- Sc2MnGeSi [No. 12]: r²SCAN nearest neighbours (Mn–Si) 2.38 Å, nearest neighbours (Ge–Ge) 2.54 Å, nearest neighbours (Sc–Si) 2.77 Å, nearest neighbours (Sc–Ge) 2.78 Å
- MoMnRh6 [No. 123]: r²SCAN nearest neighbours (Rh–Rh) 2.67 Å, nearest neighbours (Mo–Rh) 2.68 Å, nearest neighbours (Mn–Rh) 2.70 Å
- BaLa2MgRu [No. 123]: r²SCAN nearest neighbours (La–Ru) 2.73 Å, nearest neighbours (Mg–Ru) 2.83 Å, nearest neighbours (Ba–Mg) 3.86 Å
- BaPdSb [P-6m2]: r²SCAN+rVV10 nearest neighbours (Pd–Sb) 2.64 Å, nearest neighbours (Ba–Pd) 3.60 Å
- KLi2MoF6 [No. 5]: r²SCAN+U nearest neighbours (Li–F) 1.79 Å, nearest neighbours (Mo–F) 2.06 Å, nearest neighbours (K–F) 2.65 Å
- Pd4PtBi2 [C2/m]: r²SCAN nearest neighbours (Pd–Bi) 2.77 Å, nearest neighbours (Pd–Pd) 2.80 Å, nearest neighbours (Pt–Bi) 2.88 Å
- C16H12ClN3S [No. 2]: r²SCAN+rVV10 nearest neighbours (C–H) 1.08 Å, nearest neighbours (C–N) 1.29 Å, nearest neighbours (C–C) 1.38 Å, nearest neighbours (C–S) 1.73 Å, nearest neighbours (C–Cl) 1.74 Å
- Y3Sc3CuTe2 [P-62m]: r²SCAN nearest neighbours (Sc–Cu) 2.73 Å, nearest neighbours (Y–Cu) 3.13 Å, nearest neighbours (Sc–Te) 3.14 Å
- RaV2(P2O7)2 [No. 2]: r²SCAN+U nearest neighbours (P–O) 1.50 Å, nearest neighbours (V–O) 1.95 Å, nearest neighbours (Ra–O) 2.84 Å
- Ag2SbTeSe4 [No. 15]: r²SCAN nearest neighbours (Ag–Se) 2.63 Å, nearest neighbours (Te–Se) 2.80 Å, nearest neighbours (Sb–Se) 2.90 Å
- TaIrAu [Imm2]: r²SCAN nearest neighbours (Ta–Ir) 2.74 Å, nearest neighbours (Ir–Au) 2.80 Å
- Sr2LuReO6 [No. 2]: r²SCAN nearest neighbours (Re–O) 1.94 Å, nearest neighbours (Lu–O) 2.17 Å, nearest neighbours (Sr–O) 2.55 Å
- CuRhO3 [No. 65]: r²SCAN nearest neighbours (Cu–O) 1.82 Å, nearest neighbours (Rh–O) 1.97 Å
- Ca3ScAl8 [No. 156]: r²SCAN nearest neighbours (Al–Al) 2.72 Å, nearest neighbours (Sc–Al) 3.20 Å, nearest neighbours (Ca–Al) 3.22 Å
- YRh2In [No. 123]: r²SCAN nearest neighbours (Rh–In) 2.86 Å, nearest neighbours (Y–Rh) 2.86 Å
- AgCuAlF6 [No. 15]: r²SCAN+U nearest neighbours (Al–F) 1.80 Å, nearest neighbours (Cu–F) 1.91 Å, nearest neighbours (Ag–F) 2.43 Å
- Ca2AuAs2 [No. 12]: r²SCAN nearest neighbours (As–As) 2.47 Å, nearest neighbours (Au–As) 2.52 Å, nearest neighbours (Ca–As) 2.93 Å
- Bi4O5F2 [No. 4]: r²SCAN nearest neighbours (Bi–O) 2.09 Å, nearest neighbours (Bi–F) 2.47 Å
- Mg11Pd4In9 [Cmmm]: r²SCAN nearest neighbours (Mg–Pd) 2.70 Å, nearest neighbours (Pd–In) 2.88 Å, nearest neighbours (Mg–In) 2.98 Å
- C11H11F3O4 [C2]: r²SCAN+rVV10 nearest neighbours (H–O) 0.98 Å, nearest neighbours (C–H) 1.08 Å, nearest neighbours (C–F) 1.34 Å, nearest neighbours (C–C) 1.38 Å, nearest neighbours (C–O) 1.41 Å
- Sc4Cu3In [No. 166]: r²SCAN nearest neighbours (Sc–Cu) 2.68 Å, nearest neighbours (Sc–In) 2.95 Å
- C15H18Cl2S2 [No. 15]: r²SCAN+rVV10 nearest neighbours (C–H) 1.09 Å, nearest neighbours (C–C) 1.37 Å, nearest neighbours (C–S) 1.72 Å, nearest neighbours (C–Cl) 1.85 Å
- Cr2P [No. 62]: r²SCAN nearest neighbours (Cr–P) 2.29 Å
- Rb2VOF4 [No. 33]: r²SCAN+U nearest neighbours (V–O) 1.61 Å, nearest neighbours (V–F) 1.90 Å, nearest neighbours (Rb–F) 2.80 Å
- Ti5VIr2 [No. 115]: r²SCAN nearest neighbours (Ti–V) 2.45 Å, nearest neighbours (Ti–Ti) 2.49 Å, nearest neighbours (Ti–Ir) 2.74 Å
- CaMnNiAs2 [No. 119]: r²SCAN nearest neighbours (Mn–As) 2.42 Å, nearest neighbours (Ni–As) 2.42 Å, nearest neighbours (Ca–As) 3.18 Å
- Y6P2NS3 [No. 12]: r²SCAN nearest neighbours (Y–N) 2.47 Å, nearest neighbours (Y–P) 2.72 Å, nearest neighbours (Y–S) 2.75 Å
- La3RhIn [No. 12]: r²SCAN nearest neighbours (La–Rh) 2.79 Å, nearest neighbours (In–In) 3.25 Å
- NbCr2Pt8 [Immm]: r²SCAN nearest neighbours (Cr–Pt) 2.62 Å, nearest neighbours (Nb–Pt) 2.72 Å
- ordered CuSe1.5S0.5 [No. 6]: r²SCAN nearest neighbours (Se–S) 2.20 Å, nearest neighbours (Se–Se) 2.33 Å, nearest neighbours (Cu–S) 2.46 Å
- Ag12In3Sn [P4/mmm]: r²SCAN nearest neighbours (Ag–Ag) 2.96 Å, nearest neighbours (Ag–In) 2.96 Å, nearest neighbours (Ag–Sn) 2.96 Å
- CaLaPd5Sb2 [No. 123]: r²SCAN nearest neighbours (Pd–Sb) 2.58 Å, nearest neighbours (Ca–Pd) 2.91 Å, nearest neighbours (Pd–Pd) 2.91 Å, nearest neighbours (La–Pd) 3.47 Å